Calculated properties

HSE06 predicts that Ag3Ge (space group Pm-3m) has a formation energy of 0.1 eV/atom.
HSE06 predicts that ZnS (space group P63/mmc) (remark: doubtful: it includes the strain energy of another functional's geometry) has a formation energy of -0.7 eV/atom. Experiment gives ZnS (zinc blende, F-43m) a formation enthalpy of -49.2 kcal/mol (298 K).
rev-vdW-DF2 predicts that Hf4ZrSe5Te5 (space group P3m1) has a formation energy of -1.1 eV/atom.
PBEsol+D3 gives rhombohedral In2SeS (space group R3m) a formation energy of -0.6 eV/atom.
MACE-MPA-0 (machine-learned potential) predicts that cubic Nb8AlCo3Mo4 (space group Pm-3m) has a formation energy of -0.1 eV/atom.
r2SCAN-L predicts that orthorhombic PdPtTe4 (space group Pca2_1) (remark: doubtful: it includes the strain energy of another functional's geometry) has a formation energy of -0.3 eV/atom.
r2SCAN+SOC predicts that Au4Pd4Ge (space group I4/mmm) has a formation energy of -0.1 eV/atom.
HSE06 gives W5CoRu5Pt (space group Imm2) a formation energy of 0.1 eV/atom.
HSE06 predicts that GeSb2Se2Te2 (space group R-3m) (remark: doubtful: it includes the strain energy of another functional's geometry) has a formation energy of 0.1 eV/atom.
mBEEF gives orthorhombic TaMo3 (space group Immm) (remark: doubtful: it includes the strain energy of another functional's geometry) a formation energy of -0.1 eV/atom.
PET-MAD-S 1.6 (machine-learned potential) predicts that TaRh3B (space group Pm-3m) has a formation energy of -0.4 eV/atom.
PBEsol gives tetragonal Na2AgPd3Al4 (space group P-4m2) a formation energy of -0.4 eV/atom.